Formula; Case; Functional; Remark; Heat of reaction at 298 K (ΔH) [eV]
reaction Ni(CH2CHCH2)2(g) + SiH3CH3(g) → NiSi(s) + 7/2 C2H2(g) + 9/2 H2(g); -; ωB97M-V with measured sublimation enthalpies and rev-vdW-DF2's formation energy of the solid; this method missed its lab check; 5.47
reaction TaCp(CO)4(g) + 3 Al(C2H5)3(g) → Al3Ta(s) + CpH(g) + 9 C2H4(g) + 4 CO(g) + 4 H2(g); -; CCSD(T) with measured sublimation enthalpies and rev-vdW-DF2's formation energy of the solid; -; 7.97
the reaction Pt(CH2CHCH2)2(g) + SiH2I2(g) → PtSi(s) + 2 CH3CHCH2(g) + I2(g); -; ωB97M(2) with measured sublimation enthalpies and rev-vdW-DF2's formation energy of the solid; the same calculation in ωB97M-V missed its lab check; -1.83
reaction 1/2 [IrCl3]2(g) + 1/2 Si2H6(g) → IrSi(s) + 3 HCl(g); -; ωB97M(2) with measured sublimation enthalpies and rev-vdW-DF2's formation energy of the solid; the same calculation in ωB97M-V missed its lab check; -3.54
reaction 3 Al(N(CH3)2)3(g) + Ni(CH2CHCH2)Cp(g) → NiAl3(s) + 17/5 CpH(g) + 9 HCN(g) + 173/10 H2(g); -; ωB97M-V with measured sublimation enthalpies and rev-vdW-DF2's formation energy of the solid; this method missed its lab check; 18.73
reaction Ni(CH2CHCH2)Cp(g) + 2 SiH3CH3(g) → NiSi2(s) + 5 C2H2(g) + 6 H2(g); -; CCSD(T) with measured sublimation enthalpies and rev-vdW-DF2's formation energy of the solid; -; 9.40
reaction 4 Zn(C2H5)2(g) + 2 MoOCl3(g) → Mo(s) + MoO2Cl2(g) + 4 Zn(C2H5)Cl(g) + 4 C2H4(g) + 2 H2(g); -; ωB97M-V with measured sublimation enthalpies; this method missed its lab check; -1.67
reaction Sc(Me-amd)3(g) + 3/2 [AlH(CH3)2]2(g) → Al3Sc(s) + 3 CH3CHNCH3(g) + 3/2 C2H4(g) + 3 HCN(g) + 3 H2(g) + 3 CH4(g); Me-amd: N,N'-dimethylacetamidinate; ωB97M(2) with measured sublimation enthalpies and rev-vdW-DF2's formation energy of the solid; the same calculation in ωB97M-V missed its lab check; 7.81
overall reaction IrF6 (g) + 3H2 (g) → Ir (s) + 6HF (g); -; ωB97M(2) with measured sublimation enthalpies; the same calculation in ωB97M-V missed its lab check; -7.06
the reaction Ru(acac)2(CO)2(g) + 25 O3(g) → Ru(s) + 12 CO2(g) + 25 O2(g) + 7 H2O(g); acac: acetylacetonate; ωB97M(2) with measured sublimation enthalpies; the same calculation in ωB97M-V missed its lab check; -100.12
the reaction 3/2 [RhCl(CO)2]2(g) + 11/2 SiH4(g) → Rh3Si4(s) + 3/2 SiCl2(g) + 6 CO(g) + 11 H2(g); -; CCSD(T) with measured sublimation enthalpies and rev-vdW-DF2's formation energy of the solid; -; -3.45
the reaction Co(Me-amd)2(g) + 6 SiH2Cl2(g) → CoSi2(s) + 2 CH3NC(CH3)NCH2(g) + 4 SiHCl3(g) + 5 H2(g); Me-amd: N,N'-dimethylacetamidinate; ωB97M(2) with measured sublimation enthalpies and rev-vdW-DF2's formation energy of the solid; the same calculation in ωB97M-V missed its lab check; -0.22
reaction Ir(CH2CHCH2)3(g) + Al(CH3)3(g) → IrAl(s) + 6 C2H4(g); -; ωB97M(2) with measured sublimation enthalpies and rev-vdW-DF2's formation energy of the solid; the same calculation in ωB97M-V missed its lab check; 0.42
reaction 3 IrCl(CO)3(g) + 13 SiH2I2(g) → Ir3Si5(s) + 13/2 SiI4(g) + 3/2 SiCl2(g) + 9 CO(g) + 13 H2(g); -; ωB97M(2) with measured sublimation enthalpies and rev-vdW-DF2's formation energy of the solid; the same calculation in ωB97M-V missed its lab check; -0.26
reaction MoO2Cl2(g) + 5 SiH3Cl(g) → MoSi2(s) + SiCl2(g) + 2 SiO(g) + 5 H2(g) + 5 HCl(g); -; CCSD(T) with measured sublimation enthalpies and rev-vdW-DF2's formation energy of the solid; -; 3.55
the reaction Rh(MeCp)(chd)(g) + 1/4 CH3CH2OH(g) → Rh(s) + C6H6(g) + 1/4 CH2CO(g) + 3 C2H2(g) + 2 H2(g); chd: 1,3-cyclohexadiene; CCSD(T) with measured sublimation enthalpies; -; 6.46
reaction 2 NiCp2(g) + Si3H8(g) → Ni2Si(s) + 2 cyclo[CH(SiH3)CHCHCHCH](g) + 2 CpH(g); -; ωB97M-V with measured sublimation enthalpies and rev-vdW-DF2's formation energy of the solid; this method missed its lab check; -3.72
reaction Ru(chd)(CO)3(g) + SiCl4(g) + H2(g) → RuSi(s) + C6H6(g) + 3 CO(g) + 4 HCl(g); chd: 1,3-cyclohexadiene; ωB97M-V with measured sublimation enthalpies and rev-vdW-DF2's formation energy of the solid; this method missed its lab check; 2.89
the reaction Rh(C2H4)2Cp(g) + 2 Al(C2H5)3(g) → RhAl(s) + Al(C2H5)2Cp(g) + 5 C2H4(g) + C2H6(g) + H2(g); -; CCSD(T) with measured sublimation enthalpies and rev-vdW-DF2's formation energy of the solid; -; -0.64
reaction Ni(PF3)4(g) + Al(CH3)3(g) + 3/2 H2(g) → NiAl(s) + 4 PF3(g) + 3 CH4(g); -; CCSD(T) with measured sublimation enthalpies and rev-vdW-DF2's formation energy of the solid; -; -1.20
reaction RhCp(CO)2(g) + SiHCl3(g) + 3/2 H2(g) → RhSi(s) + CpH(g) + 2 CO(g) + 3 HCl(g); -; CCSD(T) with measured sublimation enthalpies and rev-vdW-DF2's formation energy of the solid; -; 1.24
reaction TaCl5(gas) + 9/2 SiH3CH3(gas) ⟶ TaSi2(solid) + 5/2 SiCl2(gas) + 27/4 H2(gas) + 9/2 CH3(gas); -; CCSD(T) with measured sublimation enthalpies and rev-vdW-DF2's formation energy of the solid; -; 10.79
reaction 2 Ru(chd)(CO)3(g) + Si3H8(g) → Ru2Si3(s) + 2 C6H6(g) + 6 CO(g) + 6 H2(g); chd: 1,3-cyclohexadiene; ωB97M-V with measured sublimation enthalpies and rev-vdW-DF2's formation energy of the solid; this method missed its lab check; -1.72
gas-to-solid reaction forming one TiSi2(s) from TiF4(g) and 12 SiH2Cl2(g), with 8 SiHCl3(g), 2 SiF2(g) and 8 H2(g) as by-products; -; ωB97M-V with measured sublimation enthalpies and rev-vdW-DF2's formation energy of the solid; this method missed its lab check; 0.14
reaction CoH(PF3)4(g) + 3/2 SiH3Cl(g) → CoSi(s) + 1/2 SiHCl3(g) + 4 PF3(g) + 5/2 H2(g); -; ωB97M-V with measured sublimation enthalpies and rev-vdW-DF2's formation energy of the solid; this method missed its lab check; -0.64
reaction Al(C2H5)3(g) + RuO4(g) → RuAl(s) + 3/2 C2H4(g) + 3/2 C2H6(g) + 2 O2(g); -; ωB97M(2) with measured sublimation enthalpies and rev-vdW-DF2's formation energy of the solid; the same calculation in ωB97M-V missed its lab check; 1.54